Calculated properties

r²SCAN predicts that AgGa2Ge (P4/mmm) (remark: doubtful: it relaxed to a cell whose proportions differ from the given one's by over 8%) has a C13 of 68.48 GPa, a C33 of 87.45 GPa, a C44 of 1.91 GPa, a Drude plasma energy ħω_p averaged over directions of 9.355 eV, an intraband plasma frequency ωp (E ∥ ab) of 9.147 eV and an intraband plasma frequency ωp (E ∥ c) of 9.758 eV.
r²SCAN predicts that CaIn2SnO6 (R3) has a mean atomic volume of 13.0 Å³/atom.
DFT-LDA gives In2CuAg (Pm) a computed bandgap energy of 0.00 eV.
HSE predicts that SnVGe2 (Pmc21) has an E_form of 0.31 eV per atom.
GGA-PBEsol predicts that K2BaO2 (P-3m1) (remark: doubtful: two programs disagree under PBEsol) has a hole effective mass mh* harmonically averaged over directions of 2.607 mₑ.
HISS predicts that HgMg5S4Te2 (R3) has a θD from the mean sound velocity of 246.6 K.
HSE predicts that Cd3MgS3Se (P3m1) has a computed lowest direct bandgap of 2.059 eV.
GGA-PBEsol gives La2AgMg (Amm2) (remark: doubtful) an electronic density of states near the Fermi level (within about 0.2 eV) of 0.951 states/eV per atom.
PET-MAD-S 1.6 (machine-learned potential) gives Rb3KS2 (P-4m2) a shear modulus (VRH average) of 8.02 GPa, an E_Hill of 21.00 GPa, a C11 of 28.88 GPa, a C12 of 14.80 GPa, a C13 of 11.23 GPa and a C33 of 32.32 GPa.
GGA-PBEsol predicts that CoNi2Ga (P4/mmm) (-2% uniaxial strain along [001]) has an electronic density of states near the Fermi level (within about 0.2 eV) of 1.105 states/eV per atom, a Fermi velocity averaged over the Fermi surface of 2.030 10⁵ m/s, a spin polarization near the Fermi level of -71.62 %, a largest on-site spin moment of 1.267 μ_B, a ΔE vs. the undeformed cell of 2.062 meV atom⁻¹ and a longitudinal stress in uniaxial tension (+) or compression (−) of -2.796 GPa.
GGA-PBEsol predicts that Ti2PdN (R3m) has a bulk modulus of 202 GPa.
r²SCAN predicts that KSr2InBr6 (R3) has a mean atomic volume of 38.9 Å³/atom.
HSE predicts that Sc2Zr2Ag (I4/mmm) has an E_form of -0.07 eV per atom.
GGA-PBEsol predicts that In2Al3PAs4 (I-4m2) (+2.4% shear strain between [001] and [100]) (remark: without LO-TO splitting) has a highest phonon wavenumber at q = 0 (without LO–TO splitting) of 402 cm⁻¹.
vdW-DF3-opt1 gives CsNaS (P-6m2) (remark: without LO-TO splitting) a highest phonon wavenumber at q = 0 (without LO–TO splitting) of 254 cm⁻¹.
GGA-PBEsol gives MoN (P63/mmc) (+1% uniaxial strain along [0001], other dimensions held) a wavenumber of the lowest-lying optical phonon at the Brillouin zone centre (negative if imaginary) of 111.8 cm⁻¹.
r²SCAN gives Ca5B3O9F (Cm) (-1.5% uniaxial strain along [010]) a wavenumber of the lowest-lying optical phonon at the Brillouin zone centre (negative if imaginary) of 29.68 cm⁻¹, a ⟨ε∞⟩ of 2.793 and a n_avg (long-wavelength limit, mean over directions) of 1.671.
TM predicts that SnPbC2Si8 (P1) (remark: doubtful: it includes the strain energy of another functional's geometry) has an E_form of 0.28 eV per atom.
HSE predicts that PbSn5Se6 (C2/m) has a mean atomic volume of 27.4 Å³/atom.
optB88-vdW gives CdZnS2 (R3m) a mean atomic volume of 22.9 Å³/atom.
DFT-LDA gives vanadium aluminium carbide (R3m) a ρ0λ within the basal plane of 8.832 10⁻¹⁶ Ω m² and a ρ × λ parallel to the c axis of 33.84 10⁻¹⁶ Ω m².
r²SCAN+D3(BJ)+SOC gives LiMgAuSe2 (Pccm) a mean atomic volume of 21.8 Å³/atom.
r²SCAN+D3(BJ) gives AsN2F5 (Immm) an electron effective mass of 1.41 mₑ.
DD-r²SCANH gives LiPbN (P63mc) a computed lowest direct bandgap of 2.062 eV.